DFT results

Al$_{2}$Lu$_{3}$Y$_{3}$O$_{2}$ in Fmmm was studied in MACE-MPA-0 (machine-learned potential), where its E$_{f}$ equals -1.42 eV atom⁻¹.

Within DFT-LDA, Si$_{4}$CGe$_{3}$ in P-4m2 is found to have a DOS within ~0.2 eV of E$_{F}$ of 0.065 states/eV per atom.

Within optB88-vdW, BiSb3STe5 in R3m is found to have an average volume per atom of 32.4 Å³/atom.

Y$_{2}$C electride ([11-20]–[1-100] shear strain: +3%) was studied in DFT-LDA, where its DOS within ~0.2 eV of E$_{F}$ equals 0.951 states/eV per atom and its mean magnitude of the group velocity on the Fermi surface equals 2.216 10⁵ m/s.

Within OFR2, CuScSi2O6 in R32 is found to have a CBM effective mass of 0.82 m_0.

Ca2NI in P63/mmc (+3% biaxial strain in the (10-10) plane, other dimensions held) was studied in DFT-LDA, where its computed band-gap energy equals 2.15 eV.

delafossite YCuO2 in R-3m (-1% biaxial strain in the (11-20) plane) was studied in r2SCAN meta-GGA, where its computed band-gap energy equals 2.86 eV. When unstrained YCuO2 (phase not stated) is measured, the optical gap is 3.5 eV.

InGeS in R-3m was studied in r2SCAN+rVV10, where its CBM effective mass equals 0.09 m_0.

Within DFT (PBEsol), Ag$_{2}$LiMg$_{4}$ in R-3m (fixed Mg$_{4}$PdAg$_{2}$ cell) is found to have a DOS within ~0.2 eV of E$_{F}$ of 0.358 states/eV per atom.

Within DFT (PBEsol), V4Mn2Ir5Ru in I4/mmm is found to have an E$_{f}$ of -0.21 eV atom⁻¹.

Within HSEsol, GdPdZn2Al in Imm2 is found to have a DOS within ~0.2 eV of E$_{F}$ of 0.446 states/eV per atom, a spin polarisation near the Fermi level of 1.21 % and a maximum local spin moment of 7.170 μ_B.

Within r2SCAN meta-GGA, Mg$_{2}$SrH$_{6}$ in P-31m (remark: doubtful) is found to have a direction-averaged hole mass m$_{h}$ (harmonic mean) of 0.963 m_0.

Within PET-MAD-S 1.6 (machine-learned potential), GaTl$_{2}$LiF$_{6}$ in P-3m1 is found to have a single-crystal elastic constant C44 of 2.76 GPa and a Poisson's ratio (Voigt–Reuss–Hill average) of 0.371.

ordered Hg$_{0.5}$Zn$_{0.5}$S$_{0.25}$Te$_{0.75}$ in Pm (pressurized to 2 GPa) was studied in PET-OMat-S (machine-learned potential) (remark: without LO-TO splitting), where its highest Γ-point phonon frequency equals 239 cm⁻¹.

ordered Zr$_{0.5}$Hf$_{0.5}$S$_{1.5}$Te$_{0.5}$ in P3m1 was studied in r2SCAN+rVV10, where its E$_{f}$ equals -1.65 eV atom⁻¹.

Within r2SCAN meta-GGA, ordered Ta$_{0.5}$Nb$_{2.5}$Co in I4/mmm is found to have an incompressibility of 198 GPa.

Within HSE06 hybrid DFT, Mo$_{2}$AlTlO$_{8}$ in P-3m1 is found to have an average volume per atom of 17.1 Å³/atom.

Within SevenNet-0 (machine-learned potential), Ni$_{2}$Cr in Cmcm is found to have an E$_{f}$ of -0.05 eV atom⁻¹.

BeHF in I2$_{1}$2$_{1}$2$_{1}$ ((100)-plane biaxial strain: -1%) was studied in MS1, where its strain-induced change in total energy equals 0.865 meV per atom and its average of the two in-plane principal stresses (tension taken as positive) equals -0.691 GPa.

Within r2SCAN meta-GGA, In3AlAs4 in P3m1 (remark: without LO-TO splitting) is found to have a highest Γ-point phonon frequency of 353 cm⁻¹.

Within DFT-LDA, TlNa$_{4}$I$_{5}$ in Immm is found to have a computed band-gap energy of 2.91 eV.

Within DFT-LDA, YPSe$_{4}$ in P-1 (remark: doubtful: it includes the strain energy of another functional's geometry) is found to have an E$_{f}$ of -0.80 eV atom⁻¹.

CoRhTa in P6$_{3}$/mmc ((0001)-plane biaxial strain: -1.5%) was studied in r2SCAN meta-GGA, where its frequency of the lowest Γ-point optical mode (negative values denote imaginary frequencies) equals 75.68 cm⁻¹.

Ga$_{2}$Zn$_{2}$LaSr in P-3m1 was studied in HSE06 hybrid DFT, where its computed band-gap energy equals 0.00 eV.